Calculated properties

[rSCAN] Tl2GeClBr3 (Immm): optical reflectance for 589 nm light = 20.32 %, n(589 nm) = 2.623, extinction coefficient κ (λ = 193 nm) = 1.567
[DFT (PBEsol)] Cu3PTe4 (P-43m): optical reflectance for 589 nm light = 42.94 %, n(589 nm) = 2.581, extinction coefficient κ (λ = 589 nm) = 2.296, n(193 nm) = 1.346, extinction coefficient κ (λ = 193 nm) = 2.089